crystal; symmetry; case; method; surface energy [J/m2]
Bi4Sr8OF2(101); I4/mmm; terminated by a half layer of SrO, with Sr beneath; r2SCAN+rVV10; 0.74
MoWS4(0001); P-3m1; S-terminated, with W, S, S and Mo beneath; r2SCAN+rVV10; 0.20
Ba2TiIrO6; Fm-3m; (110) surface, ending in half a plane of O over Ba2TiIrO2; DFT-r2SCAN; 1.38
barium nitridoborate(011); P212121; Ba-terminated, with N beneath; DFT-r2SCAN; 0.74
InGa3Sb4; P-43m; (100) surface, ending in half a plane of Ga over 2 Sb; r2SCAN+rVV10; 0.77
cotunnite-type plumbous bromide(101); Pnma; Br-terminated, with Pb beneath; r2SCAN+rVV10; 0.28
MoCrO4F(001); P4/nmm; CrO4F-terminated, with 2 Mo beneath; r2SCAN+U; 0.41
MgGe2O5(110); C2/c; O-terminated, with MgGeO beneath; DFT-r2SCAN; 1.27
MoGd6O12(0001); R-3; terminated by 3 O, with 3 O and 3 Gd beneath; DFT-r2SCAN; 0.81
Au2BaSe2(001); I41/amd; terminated by a half layer of Au, with Se beneath; r2SCAN+rVV10; 0.47
Ir3Ba4O10(010); P21/c; O-terminated, with IrO2 beneath; DFT-r2SCAN; 0.88
AgAsSe(100); P21; Ag-terminated, with As beneath; DFT-r2SCAN; 0.18
α-MgPd3; I4/mmm; (101) surface, ending in half a plane of Pd over Mg, Pd and Pd; DFT-r2SCAN; 1.66
MoIn2O6(100); P42/mnm; O-terminated, with 2 O beneath; DFT-r2SCAN; 0.87
GaNi4La2P3(112); P-4m2; NiP-terminated, with La2Ni2GaP beneath; DFT-r2SCAN; 1.08
monoclinic beta-molybdic anhydride(010); -; O-terminated, with a half layer of O and Mo beneath; DFT-r2SCAN; 0.39
Al4SbAs3(210); P-43m; terminated by a half layer of SbAs, with Al beneath; r2SCAN+rVV10; 1.29
vanadium tetraphosphide(010); C2/c; terminated by 2 P, with 2 P and V beneath; DFT-r2SCAN; 1.32
MgBa2C6O6N6(01-12); R-3; terminated by O (out of CO), with Ba, C (out of CO) and N beneath; DFT-r2SCAN; 0.66
CuYCaTe3(001); P21/m; terminated by 2 Te, with Y beneath; r2SCAN+rVV10; 0.42
Al2MnTi(102); P4/mmm; Al2MnTi-terminated, with Al2MnTi beneath; DFT-r2SCAN; 1.61
MoCu2O5(100); C2/m; terminated by 2 O, with Cu beneath; DFT-r2SCAN; 0.60
wolframite-type ScTaO4; P2/c; (001) surface, ending in O over O and ScTa; DFT-r2SCAN; 1.57
C6H6O4(001); P21/m; H-terminated, with H, C and 2 H beneath; r2SCAN+rVV10; 0.13
calcium-ferrite-type CaCr2O4(001); -; O-terminated, with CaO beneath; r2SCAN+U; 1.83
SrCrF6; C2/m; (11-1) surface, ending in 2 F over SrCrF2; r2SCAN+U; 0.23
barium nickel vanadate(01-12); R-3; O-terminated, with Ni beneath; r2SCAN+U; 0.73
La2ZnTiO6; P21/c; (001) surface, ending in half a plane of La2O2 over 2 O, ZnTi, 2 O, La2O2 and 2 O; DFT-r2SCAN; 1.68
Ru2ScSr6O12(001); C2/m; O-terminated, with 2 O beneath; DFT-r2SCAN; 0.78
divanadium trioxide(111); Iba2; terminated by 3 O, with 2 O beneath; r2SCAN+U; 1.15
layered perovskite SRO214(103); -; terminated by a half layer of O, with Sr beneath; DFT-r2SCAN; 1.47
Ag2BaTe2(001); Pnma; BaTe-terminated, with Ag beneath; r2SCAN+rVV10; 0.67